reaction Ru(dmpd)* + H* → Ru* + Hdmpd* on Ru(10-15), Hdmpd: 2,4-dimethyl-1,3-pentadiene, dmpd: 2,4-dimethylpentadienyl | optB88-vdW//rev-vdW-DF2 (remark: this method puts whole depositions too far uphill) | surface reaction energy ΔE, each adsorbate in its own cell 0.33 eV
bond scission of adsorbed NHN that gives N2* and H* on molybdenum (111) | RPBE//rev-vdW-DF2 (remark: not checked against measurements) | surface reaction energy ΔE, each adsorbate in its own cell -0.56 eV